Computed values

Crystal; Case; Theory; Remark; Isotropic hyperfine interaction with the indium-115 nucleus [MHz]; ¹¹⁵In hyperfine coupling tensor principal component (smallest in magnitude) [MHz]; ¹¹⁵In A-tensor principal value (middle by absolute value) [MHz]; ¹¹⁵In HFCC (largest-magnitude principal component) [MHz]
amorphous InGaZnO4; "In atom (neighbours O at 2.09, 2.14, 2.22, 2.22, 2.37 and 2.42 Å; nearest metal Ga at 3.03 Å; 4.07 Å from the defect) at an O vacancy with one H 2.9 Å away (charge 0; as H on metal; the missing O was bonded to 3 In and 1 Ga; the metals nearest to the vacant site are In at 1.8 Å, In at 2.2 Å, Ga at 2.2 Å, In at 3.4 Å and In at 3.6 Å)"; r2SCAN; "not checked against measurements; a learned potential made the glass; it may ionize in a larger cell; this method's Ga and In couplings were 30 to 70% too small in two measured radicals; the isotropic part lacks core polarization; this form is never the stable one in HSE06"; 58.9; 57.6; 57.9; 61.2